Calculated properties

gaseous SiEt (name: ethylsilicon) was studied in ωB97X-D3(BJ), where its Hirshfeld charge on Si equals 0.12 e, its total Hirshfeld charge of the C₂H₅ ligand equals -0.12 e, its unpaired spin population on silicon from Hirshfeld analysis equals 0.88 and its Hirshfeld spin population of the C2H5 ligand equals 0.12. gaseous SiCl3⁻ (singlet, anion of: silicon trichloride) was studied in ωB97X-D3(BJ), where its Hirshfeld charge on Si equals -0.05 e and its net charge on each Cl atom from Hirshfeld population analysis equals -0.32 e. gaseous SiMe2Cl2⁺ (doublet, cation of: dichlorodimethylsilane) was studied in ωB97X-D3(BJ), where its Hirshfeld charge on Si equals 0.48 e, its lowest sum of Hirshfeld atomic charges over one CH3 ligand equals 0.11 e, its most positive net charge on a single CH3 ligand from Hirshfeld population analysis equals 0.32 e, its net charge on each Cl atom from Hirshfeld population analysis equals 0.05 e, its unpaired spin population on silicon from Hirshfeld analysis equals 0.15 and its lowest net spin Nα − Nβ on one Me ligand (Hirshfeld partitioning) equals 0.08. gaseous SiCl(NCO) (name: chloro(isocyanato)silicon) was studied in ωB97X-D3(BJ), where its Hirshfeld charge on Si equals 0.33 e, its Hirshfeld charge on Cl equals -0.14 e and its Hirshfeld charge on the isocyanato ligand equals -0.19 e. Within ωB97X-D3(BJ), gaseous SiCl3(dmp)⁺ (doublet, cation of: trichloro(3-dimethylaminopropyl)silane) is found to have a Hirshfeld charge on Si of 0.36 e, a minimum Hirshfeld atomic charge q(Cl) of -0.09 e, a highest Hirshfeld charge on any Cl atom of -0.05 e, a Hirshfeld charge on the 3-dimethylaminopropyl ligand of 0.86 e, an unpaired spin population on silicon from Hirshfeld analysis of 0.00 and a least positive Hirshfeld spin population of any chlorine atom of 0.00. gaseous SiBr (name: bromosilylidyne radical) was studied in ωB97X-D3(BJ), where its Hirshfeld charge on Si equals 0.12 e, its Hirshfeld charge on Br equals -0.12 e, its unpaired spin population on silicon from Hirshfeld analysis equals 0.88 and its unpaired spin population on bromine from Hirshfeld analysis equals 0.12. gaseous SiMeI3 (name: triiodo(methyl)silane) was studied in ωB97X-D3(BJ), where its Hirshfeld charge on Si equals 0.23 e, its Hirshfeld charge of the methyl ligand equals -0.05 e and its net charge on each I atom from Hirshfeld population analysis equals -0.06 e. Within ωB97X-D3(BJ), gaseous SiBr2I2⁺ (doublet, rearranged, cation of: dibromodiiodosilane) is found to have a Hirshfeld charge on Si of 0.26 e, a net charge on each Br atom from Hirshfeld population analysis of 0.07 e, a net charge on each I atom from Hirshfeld population analysis of 0.30 e, an unpaired spin population on silicon from Hirshfeld analysis of 0.01, a Hirshfeld spin density on each bromine atom of 0.00 and a Hirshfeld spin density on each iodine atom of 0.50. gaseous SiCl2Br2⁺ (doublet, cation of: dibromodichlorosilane) was studied in ωB97X-D3(BJ), where its Hirshfeld charge on Si equals 0.38 e, its net charge on each Cl atom from Hirshfeld population analysis equals 0.05 e, its net charge on each Br atom from Hirshfeld population analysis equals 0.26 e, its unpaired spin population on silicon from Hirshfeld analysis equals 0.01, its Hirshfeld spin density on each chlorine atom equals 0.00 and its Hirshfeld spin density on each bromine atom equals 0.50. Within ωB97X-D3(BJ), gaseous SiMe3(OAc) (name: (acetato)trimethylsilane) is found to have a Hirshfeld charge on Si of 0.45 e, a Hirshfeld partial charge on each Me ligand of -0.08 e and a Hirshfeld charge on the acetato ligand of -0.21 e. Within ωB97X-D3(BJ), gaseous SiF3(OMe)⁺ (doublet, cation of: trifluoro(methoxy)silane) is found to have a Hirshfeld charge on Si of 0.80 e, a net charge on each F atom from Hirshfeld population analysis of -0.12 e, a Hirshfeld charge on the methoxy ligand of 0.56 e, an unpaired spin population on silicon from Hirshfeld analysis of 0.02, a Hirshfeld spin density on each fluorine atom of 0.00 and a Hirshfeld spin on the OMe ligand of 0.96. gaseous SiEt⁻ (triplet, anion of: ethylsilicon) was studied in ωB97X-D3(BJ), where its Hirshfeld charge on Si equals -0.62 e, its total Hirshfeld charge of the C₂H₅ ligand equals -0.38 e, its unpaired spin population on silicon from Hirshfeld analysis equals 1.74 and its Hirshfeld spin population of the C2H5 ligand equals 0.26. gaseous SiHF2Cl⁺ (doublet, cation of: chlorodifluorosilane) was studied in ωB97X-D3(BJ), where its Hirshfeld charge on Si equals 0.73 e, its Hirshfeld charge on H equals 0.03 e, its net charge on each F atom from Hirshfeld population analysis equals -0.11 e, its Hirshfeld charge on Cl equals 0.48 e, its unpaired spin population on silicon from Hirshfeld analysis equals 0.02 and its unpaired spin population on hydrogen from Hirshfeld analysis equals 0.00. gaseous SiEtF⁻ (doublet, anion of: ethylfluorosilicon) was studied in ωB97X-D3(BJ), where its Hirshfeld charge on Si equals -0.34 e, its total Hirshfeld charge of the C₂H₅ ligand equals -0.35 e, its Hirshfeld charge on F equals -0.30 e, its unpaired spin population on silicon from Hirshfeld analysis equals 0.81, its Hirshfeld spin population of the C2H5 ligand equals 0.14 and its unpaired spin population on fluorine from Hirshfeld analysis equals 0.06. Within ωB97X-D3(BJ), gaseous SiH2Cl⁺ (singlet, cation of: chlorosilyl radical) is found to have a Hirshfeld charge on Si of 0.80 e, a net charge on each H atom from Hirshfeld population analysis of 0.03 e and a Hirshfeld charge on Cl of 0.14 e. Within ωB97X-D3(BJ), gaseous SiH2(NEtMe)⁺ (singlet, cation of: (ethylmethylamido)dihydridosilicon) is found to have a Hirshfeld charge on Si of 0.67 e, a stockholder (Hirshfeld) charge on each H atom attached solely to the central Si of 0.01 e and a net charge on the NEtMe moiety from Hirshfeld population analysis of 0.32 e. gaseous SiCl3(SH)⁺ (doublet, cation of: trichloro(sulfanyl)silane) was studied in ωB97X-D3(BJ), where its Hirshfeld charge on Si equals 0.39 e, its net charge on each Cl atom from Hirshfeld population analysis equals 0.03 e, its net Hirshfeld charge on the hydrosulfide ligand equals 0.53 e, its unpaired spin population on silicon from Hirshfeld analysis equals 0.03, its least positive Hirshfeld spin population of any chlorine atom equals 0.00 and its maximum Hirshfeld net spin (α − β) at any one chlorine centre equals 0.04. Within ωB97X-D3(BJ), gaseous SiPhF3⁻ (doublet, anion of: trifluoro(phenyl)silane) (remark: the ion is at best metastable) is found to have a Hirshfeld charge on Si of 0.49 e, a Hirshfeld charge on the phenyl ligand of -0.78 e, a net charge on each F atom from Hirshfeld population analysis of -0.25 e, an unpaired spin population on silicon from Hirshfeld analysis of 0.11, a Hirshfeld spin population on the phenyl ligand of 0.86 and a Hirshfeld spin density on each fluorine atom of 0.01. gaseous SiH3(OPh)⁺ (doublet, cation of: (phenoxy)silane) was studied in ωB97X-D3(BJ), where its Hirshfeld charge on Si equals 0.49 e, its stockholder (Hirshfeld) charge on each H atom attached solely to the central Si equals -0.05 e, its Hirshfeld charge on the phenoxo ligand equals 0.64 e, its unpaired spin population on silicon from Hirshfeld analysis equals 0.01, its Hirshfeld atomic spin population of each lone hydrogen atom on the central silicon equals 0 and its Hirshfeld spin population on the phenoxo ligand equals 0.98. gaseous SiHFBrI (name: bromofluoroiodosilane) was studied in ωB97X-D3(BJ), where its Hirshfeld charge on Si equals 0.35 e, its Hirshfeld charge on H equals -0.05 e, its Hirshfeld charge on F equals -0.19 e, its Hirshfeld charge on Br equals -0.07 e and its Hirshfeld charge on I equals -0.04 e. Within ωB97X-D3(BJ), gaseous SiMe3(acac) (name: (acetylacetonato)trimethylsilane) is found to have a Hirshfeld charge on Si of 0.45 e, a Hirshfeld partial charge on each Me ligand of -0.08 e and a q_Hirshfeld(acac) of -0.22 e. Within ωB97X-D3(BJ), gaseous SiMe2(SMe) (name: (methanethiolato)dimethylsilicon) is found to have a Hirshfeld charge on Si of 0.23 e, a Hirshfeld partial charge on each Me ligand of -0.07 e, a Hirshfeld charge on the methanethiolato ligand of -0.09 e, an unpaired spin population on silicon from Hirshfeld analysis of 0.69, a Hirshfeld ρs per Me ligand of 0.07 and a Hirshfeld spin population on the methanethiolato ligand of 0.14. Within ωB97X-D3(BJ), gaseous SiCl2(SMe)⁺ (singlet, cation of: dichloro(methanethiolato)silicon) is found to have a Hirshfeld charge on Si of 0.54 e, a net charge on each Cl atom from Hirshfeld population analysis of 0.09 e and a Hirshfeld charge on the methanethiolato ligand of 0.29 e. Within ωB97X-D3(BJ), gaseous Si(CH2tBu)Cl3⁺ (doublet, cation of: trichloro(neopentyl)silane) is found to have a Hirshfeld charge on Si of 0.41 e, a Hirshfeld charge on the neopentyl ligand of 0.56 e, a net charge on each Cl atom from Hirshfeld population analysis of 0.01 e, an unpaired spin population on silicon from Hirshfeld analysis of 0.13, a Hirshfeld spin population on the neopentyl ligand of 0.71 and a Hirshfeld spin density on each chlorine atom of 0.06.